Simulation summary

formula, space group, case, expt., theory, remark, result
Bi5SbSe6, P3m1, "Sn substituting for Bi (site 3 of 5), 1 in 15", -, PBE+D3(BJ), -, energy of substitution -0.15 eV
GeSSe, "P3m1, trigonal", "sheet, N = 2 layers", -, PBE+D3(BJ), -, cleavage energy 0.38 J m-2
magnesium oxide (MgO), "Fm-3m, cubic", "(110) surface, film thickness 9.0 Å", MgO (Fm-3m): surface energy 1.2 J/m² (experimental), PET-OMAD-S (machine-learned potential), -, surface energy γ 2.32 J m-2
MnBi2Te4, R-3m, "sheet, 1 layer", -, r²SCAN+rVV10, -, E_vac − E_VBM 4.97 eV
In3AlP4, "P-43m, cubic", -, -, DFT (PBEsol), -, polycrystalline shear modulus in the Voigt-Reuss-Hill approximation 35.13 GPa; VRH-averaged elastic modulus E 90.58 GPa; enthalpy of mixing ΔH_mix from the F-43m end members InP and AlP 7.602 meV per atom; ν (Hill average) 0.289; calculated Vickers hardness (empirical relation) 5.305 GPa; longitudinal acoustic velocity (polycrystalline average) 5.261 km s⁻¹
ZnHgMg2Se4, "Cm, monoclinic", "(010) surface, film thickness 6.3 Å", -, DFT (PBEsol), -, surface energy γ 0.37 J m-2
GeSb2Se4, "R3m, rhombohedral", "sheet, 1 ML", -, rev-vdW-DF2, doubtful, CBM depth below vacuum 4.97 eV
Al2Ga3PAs4, "R3m, rhombohedral", -, -, DFT (PBE), -, a-axis lattice constant 4.027 Å; unit-cell edge length c 49.30 Å; calculated density 4.272 g/cm³; ⟨dNN⟩ 2.452 Å; minimum distance between any two atoms 2.384 Å